First-principles data

formula & symmetry & case & theory & remark & result \\
\hline
interstitial H in a stack of orthorhombic Hf0.5Zr0.5O2 between W(001) electrodes with 6.0 more O per nm² & - & 0.9 Å from the electrode's outer plane at interface 2, 7.5×10¹³ per cm² & HSE06 hybrid DFT & one site in one model; only its sign was checked against measurements & Δφ$_{bn}$ (positive if EWF rises) 0.11 eV \\
anatase TiO$_{2}$ supercell of 16 formula units with 1 Al and 1 Sb substituting for Ti & - & most favorable arrangement found, no external stress & DFT-LDA & the same calculation in r2SCAN+rVV10 missed its lab check; these methods wrongly put other TiO2 phases below rutile & energy relative to rutile 5.8 meV per formula unit \\
MoI$_{4}$* + Si* → MoI$_{3}$* + SiI* on Si-terminated Mo$_{5}$Si$_{3}$(110) & - & - & harmonic transition-state theory on rev-vdW-DF2 & this method missed its lab check on barriers & log10 of the forward rate constant in site⁻¹ s⁻¹ at 200 °C and unit coverages 7.6; log10 of the forward rate constant in site⁻¹ s⁻¹ at 300 °C and unit coverages 8.5; log10 of the forward rate constant in site⁻¹ s⁻¹ at 400 °C and unit coverages 9.2; base-10 logarithm of the per-site reverse rate constant in s⁻¹ at 300 °C and unit coverages -8.2 \\
cyclo[CH(SiH$_{3}$)CHCHCHCH]* → cyclo[CH(SiH$_{2}$)CHCHCHCH]* + H* on Ni/Si-terminated NiSi(111) & - & - & optB88-vdW//rev-vdW-DF2 & not checked against measurements & reaction energy at infinite separation of the adsorbed species -0.80 eV \\
wurtzite ZnO & P63mc & N on O's site next to a vacancy of Zn, charge 0, spin 1/2, about C1 symmetry, nucleus: Zn with 3 O at 1.96 to 2.02 Å and 1 N at 1.99 Å, 1.99 Å from the atom with the most spin & DD-PBE0 on HSE06 geometries & this charge is never the stable one; the isotropic part lacks core polarization & isotropic part of the zinc-67 hyperfine coupling -11.0 MHz; ⁶⁷Zn anisotropic hyperfine constant b (A∥ = a + 2b) 2.00 MHz \\
H$_{3}$PO$_{4}$-induced splitting of AlF$_{2}$(H$_{2}$O)-OAl(OH)$_{2}$(H$_{2}$O) (Al$_{2}$O$_{3}$ model cluster) at its Al–O bond under aqueous conditions & - & 1 M etchant, 3 more waters treated explicitly, bond from the metal to the incoming group forms first & LC-ωPBE-D3(BJ)/SMD//B3LYP-D4 & this method missed its lab check; the metal has fewer neighbors than in many solids, so may react far more easily than its film; the metal may hold too few waters; ωB97M-V's barriers on metals are below measured ones; forms with a further bridge, which can be much lower, were left out & Gibbs free energy barrier at 25 °C (largest rise from the reactants or any preceding minimum) 35.3 kJ/mol; log₁₀(k$_{TST}$/s⁻¹) per bond (25 °C, [etchant] = 1 M) 6.6 \\
Si (Fd-3m) with Ge on 1.56% of the Si sites (7.7×10²⁰ cm⁻³) & - & periodic array of neutral dopants, at the undoped r2SCAN lattice, no spin-orbit coupling & HSE06 on r2SCAN geometries & not checked against measurements & number of free carriers per dopant atom in the host bands 0.00; theoretical forbidden energy gap of the dopant-free host 1.142 eV; theoretical occupied–unoccupied gap of the doped cell on the sampled k-grid 1.135 eV \\
low-density non-crystalline InGaZnO$_{4}$ (mass density 5.24 g/cm³) & - & Ga atom (neighbours O at 1.81, 1.82 and 1.85 Å; nearest metal Ga at 3.12 Å; 1.74 Å from the defect) with the most spin in its sphere at an O vacancy (charge +1; the missing O was bonded to 2 Ga and 2 Zn; nearest metals Ga at 1.7 Å, Ga at 1.9 Å, Zn at 2.5 Å, Zn at 3.3 Å and Zn at 3.7 Å) & HSE06 on r2SCAN geometries & not checked against measurements; a learned potential made the glass; this method's Ga and In couplings were 30 to 70% too small in two measured radicals; the isotropic part lacks core polarization; this form is never the stable one in HSE06 & ⁶⁹Ga isotropic HFC constant 1016 MHz; smallest-magnitude principal value of the ⁶⁹Ga hyperfine tensor 958 MHz; gallium-69 principal hyperfine parameter A of intermediate magnitude 962 MHz; ⁶⁹Ga hyperfine principal value (largest in magnitude) 1128 MHz \\
1T-PtSe$_{2}$ (monolayer, free-standing), defect: Pt adatom & - & - & r2SCAN+rVV10 & not checked against measurements & ΔH$_{f}$(q = 0) vs fcc Pt 2.54 eV; energy of formation when neutral, platinum-rich environment 2.54 eV; energy of formation when neutral, selenium-rich environment 3.60 eV \\
amorphous In-Ga-Zn oxide (In:Ga:Zn = 2:3:1) & - & Ga atom (bonded to 5 O; 2.76 Å from the defect) at an O vacancy holding one H (charge +1; as H on metal; the missing O was bonded to 1 In and 2 Ga; nearest metals Ga at 1.7 Å, In at 2.0 Å, Ga at 2.8 Å, Ga at 2.9 Å and Ga at 3.3 Å) & LAK on r2SCAN geometries & such values missed their lab check; a learned potential made the glass & C_Q(⁷¹Ga) -16.6 MHz \\
the bcc Mo(110) / 3.6 Si atoms per nm² / bcc Mo(110) junction & - & listed from the bottom up, close-packed rows parallel & r2SCAN meta-GGA & an idealized interface & net charge per unit area of the Si from Bader analysis -2.0 e/nm² \\
GaN(0001), with three Cl for every four top Ga atoms & - & etch step *GaCl + *N + HF(g) + HF(g) → *GaCl-F + *N-H + HF(g) (HF splitting its H-F bond over GaCl and N, with a second HF as the proton's relay), one N at the site coordinated before the step to Ga at 1.93, 1.94, 1.95 and 1.98 Å, 1.05 nm² simulation cell & HSE06-D3(BJ)//r2SCAN+rVV10 & not checked against measurements; a higher saddle may lie on the way; other bonds change too; the polar slab has an unscreened field; the saddle covers only a later part of the step & activation energy E$_{a}$, referenced to the adsorbed state 1.88 eV; ΔE$_{TS}$ (relative to the separated reactants) 0.99 eV; maximum energy climb along the path through desorption, from any state to a later one 1.88 eV \\
the reaction CH3CH(CH3)CH3* → CH3CH(CH2)CH3* + H* on Al-terminated γ-TiAl(110) & - & - & harmonic transition-state theory on RPBE//rev-vdW-DF2 & the reactant is unbound in this method, so this means little & log10 of the forward rate coefficient in s⁻¹ at 200 °C -5.7; log10 of the forward rate coefficient in s⁻¹ at 300 °C -2.6; log10 of the forward rate coefficient in s⁻¹ at 400 °C -0.5 \\
gas-phase dissociation GaMe2(O2CH) → GaMe(O2CH) + CH3 & - & - & B2GP-PLYP-D3(BJ)//ωB97X-D3(BJ) & not checked against measurements & 0 K bond dissociation energy 3.30 eV \\
zinc-blende GeSi & - & P$_{Ge}$, ordered approximant, net defect charge +1 e, 1×10²⁶ defects/m³, e-ph scattering omitted & HSE06 (partly with r2SCAN force constants) + T-matrix and Boltzmann transport & the same calculation in r2SCAN missed its lab check on dopants that give free carriers; the real, disordered material conducts heat much less well & κ$_{lat}$(200 K) 136 W/m-K; κ$_{lat}$(400 K) 72.4 W/m-K; κ$_{lat}$(600 K) 50.2 W/m-K \\
gas-phase dissociative electron attachment e⁻ + AlH(OtBu) → AlH + OtBu⁻ & - & - & CCSD(T)//ωB97X-D3(BJ) & not checked against measurements & 0 K thermochemical limit for the reaction 1.65 eV \\